Calculated properties

| Compound | Case | Method | Remark | min. Al-O bond distance [Å] | Maximum Al–O bond length [Å] | Interatomic distance of the Al-Cl bond (substrate to adsorbate) [Å] |
|---|---|---|---|---|---|---|
| clean α-Al<sub>2</sub>O<sub>3</sub>(0001) surface | surface Al atom (bonded to 3 O, and to Cl of the adsorbate; 0.4 Å above the adsorbate-free surface's top heavy atom; one of 3 alike) beside the adsorbed product of the step MoCl5 → MoCl4* + Cl*, θ = 0.73 nm⁻² | r2SCAN+rVV10 | the product may have lower forms | 1.71 | 1.82 | 2.23 |